DFT results

With DD-r2SCAN, we obtain for Au on Ge's site in rutile GeO2 (P42/mnm) (in its lowest form at each charge) (remark: not checked against measurements) a minimum principal component of the elastic dipole tensor, charge state +1, Fermi level at the valence band maximum (positive for expansion) of 6.5 eV, a median eigenvalue of P_ij for q = +1 and E_F = E_v (positive = lattice expansion) of 9.7 eV and a maximum eigenvalue of the elastic dipole tensor P_ij for q = +1 and E_F = E_VBM (positive = expansive) of 15.2 eV.

With DD-r2SCAN, we obtain for nitrogen-site carbon neighboring aluminum-site yttrium in w-aluminum nitride (in its lowest form at each charge) (remark: the pair may not be bound; not checked against measurements) a minimum principal component of the elastic dipole tensor, charge state -1, Fermi level at the valence band maximum (positive for expansion) of 7.7 eV, a median eigenvalue of P_ij for q = -1 and E_F = E_v (positive = lattice expansion) of 31.3 eV and a maximum eigenvalue of the elastic dipole tensor P_ij for q = -1 and E_F = E_VBM (positive = expansive) of 31.3 eV.

With PBEsol, we obtain for an interstitial sulfur atom in CuAu-type In0.5Ga0.5As (an ordered alloy, in the lowest form on its migration path) (remark: a rival form or path lies close; not checked against measurements) a minimum principal component of the elastic dipole tensor for q = 0 (positive = expansive) of 2.9 eV, an intermediate eigenvalue of the elastic dipole tensor in charge state 0 (positive for lattice expansion) of 5.3 eV and a largest eigenvalue of the defect force-dipole tensor at charge 0 (positive when the defect expands the lattice) of 15.2 eV.

With HSE06, we obtain for Al on Si's site next to P on Si's site in HfSiO4 (I41/amd) (in its lowest form at each charge) (remark: not checked against measurements) a minimum principal component of the elastic dipole tensor for q = 0 (positive = expansive) of 3.6 eV, an intermediate eigenvalue of the elastic dipole tensor in charge state 0 (positive for lattice expansion) of 3.6 eV and a largest eigenvalue of the defect force-dipole tensor at charge 0 (positive when the defect expands the lattice) of 6.4 eV.

Calculations on indium-site beryllium neighboring a vacancy on the phosphorus sublattice in zinc-blende indium phosphide (in its lowest form at each charge) with HSE06 yield a minimum principal component of the elastic dipole tensor, charge state +2, Fermi level at the valence band maximum (positive for expansion) of 0.3 eV, a median eigenvalue of P_ij for q = +2 and E_F = E_v (positive = lattice expansion) of 0.3 eV and a maximum eigenvalue of the elastic dipole tensor P_ij for q = +2 and E_F = E_VBM (positive = expansive) of 4.5 eV.

Calculations on aluminum-site hafnium neighboring aluminum-site hafnium in theta-alumina (in its lowest form at each charge) with HSE06 (remark: the supercell may bias an open shell's anisotropy; not checked against measurements) yield a minimum principal component of the elastic dipole tensor, charge state +1, Fermi level at the valence band maximum (positive for expansion) of 25.8 eV, a median eigenvalue of P_ij for q = +1 and E_F = E_v (positive = lattice expansion) of 27.8 eV and a maximum eigenvalue of the elastic dipole tensor P_ij for q = +1 and E_F = E_VBM (positive = expansive) of 33.0 eV.

With DD-r2SCAN, we obtain for hafnium-site aluminum neighboring hafnium-site barium in monoclinic hafnium oxide (in its lowest form at each charge) (remark: not checked against measurements) a minimum principal component of the elastic dipole tensor, charge state -3, Fermi level at the valence band maximum (positive for expansion) of 8.7 eV, a median eigenvalue of P_ij for q = -3 and E_F = E_v (positive = lattice expansion) of 17.6 eV and a maximum eigenvalue of the elastic dipole tensor P_ij for q = -3 and E_F = E_VBM (positive = expansive) of 39.7 eV.

With DD-r2SCAN, we obtain for silicon-site aluminum neighboring silicon-site vanadium in 4H-silicon carbide (in its lowest form at each charge) (remark: the pair may not be bound; not checked against measurements) a minimum principal component of the elastic dipole tensor, charge state -2, Fermi level at the valence band maximum (positive for expansion) of 14.1 eV, a median eigenvalue of P_ij for q = -2 and E_F = E_v (positive = lattice expansion) of 14.1 eV and a maximum eigenvalue of the elastic dipole tensor P_ij for q = -2 and E_F = E_VBM (positive = expansive) of 17.3 eV.

Calculations on an interstitial palladium atom in zirconium silicate (I4_1/amd) (in the lowest form on its migration path) with HSE06 (remark: a rival form or path lies close; not checked against measurements) yield a minimum principal component of the elastic dipole tensor for q = 0 (positive = expansive) of 11.6 eV, an intermediate eigenvalue of the elastic dipole tensor in charge state 0 (positive for lattice expansion) of 15.0 eV and a largest eigenvalue of the defect force-dipole tensor at charge 0 (positive when the defect expands the lattice) of 17.6 eV.

Calculations on gallium-site magnesium neighboring gallium-site magnesium in wurtzite gallium nitride (P6_3mc) (in its lowest form at each charge) with r2SCAN (remark: the pair may not be bound; not checked against measurements) yield a minimum principal component of the elastic dipole tensor, charge state -2, Fermi level at the valence band maximum (positive for expansion) of 6.7 eV, a median eigenvalue of P_ij for q = -2 and E_F = E_v (positive = lattice expansion) of 6.9 eV and a maximum eigenvalue of the elastic dipole tensor P_ij for q = -2 and E_F = E_VBM (positive = expansive) of 9.8 eV.

Calculations on Cr on Sn's site in rutile SnO2 (P42/mnm) (in its lowest form at each charge) with DD-r2SCAN (remark: the spin is unsure; the supercell may bias an open shell's anisotropy; not checked against measurements) yield a minimum principal component of the elastic dipole tensor, charge state +1, Fermi level at the valence band maximum (positive for expansion) of -16.0 eV, a median eigenvalue of P_ij for q = +1 and E_F = E_v (positive = lattice expansion) of -15.4 eV and a maximum eigenvalue of the elastic dipole tensor P_ij for q = +1 and E_F = E_VBM (positive = expansive) of -10.8 eV.

With HSE06, we obtain for S on O's site next to a vacancy of Si in α-quartz SiO2 (P3221) (in its lowest form at each charge) (remark: not checked against measurements) a minimum principal component of the elastic dipole tensor, charge state +2, Fermi level at the valence band maximum (positive for expansion) of -7.5 eV, a median eigenvalue of P_ij for q = +2 and E_F = E_v (positive = lattice expansion) of -3.3 eV and a maximum eigenvalue of the elastic dipole tensor P_ij for q = +2 and E_F = E_VBM (positive = expansive) of 2.5 eV.

Calculations on gallium-site calcium neighboring gallium-site magnesium in beta-gallium oxide (in its lowest form at each charge) with DD-r2SCAN (remark: the pair may not be bound; the supercell may bias an open shell's anisotropy; not checked against measurements) yield a minimum principal component of the elastic dipole tensor, charge state -1, Fermi level at the valence band maximum (positive for expansion) of 17.5 eV, a median eigenvalue of P_ij for q = -1 and E_F = E_v (positive = lattice expansion) of 20.0 eV and a maximum eigenvalue of the elastic dipole tensor P_ij for q = -1 and E_F = E_VBM (positive = expansive) of 25.0 eV.

Calculations on a substitutional platinum dopant neighboring an interstitial fluorine atom in diamond cubic silicon (in its lowest form at each charge) with HSE06 yield a minimum principal component of the elastic dipole tensor, charge state -1, Fermi level at the valence band maximum (positive for expansion) of -6.6 eV, a median eigenvalue of P_ij for q = -1 and E_F = E_v (positive = lattice expansion) of 0.4 eV and a maximum eigenvalue of the elastic dipole tensor P_ij for q = -1 and E_F = E_VBM (positive = expansive) of 16.9 eV.

With DD-r2SCAN, we obtain for gallium-site palladium in zinc-blende gallium arsenide (in its lowest form at each charge) (remark: the spin is unsure) a minimum principal component of the elastic dipole tensor, charge state +1, Fermi level at the valence band maximum (positive for expansion) of -3.1 eV, a median eigenvalue of P_ij for q = +1 and E_F = E_v (positive = lattice expansion) of 1.8 eV and a maximum eigenvalue of the elastic dipole tensor P_ij for q = +1 and E_F = E_VBM (positive = expansive) of 1.8 eV.

Calculations on zirconium-site yttrium neighboring zirconium-site yttrium in monoclinic zirconia (in its lowest form at each charge) with r2SCAN (remark: the pair may not be bound; not checked against measurements) yield a minimum principal component of the elastic dipole tensor, charge state -2, Fermi level at the valence band maximum (positive for expansion) of 11.9 eV, a median eigenvalue of P_ij for q = -2 and E_F = E_v (positive = lattice expansion) of 17.2 eV and a maximum eigenvalue of the elastic dipole tensor P_ij for q = -2 and E_F = E_VBM (positive = expansive) of 23.0 eV.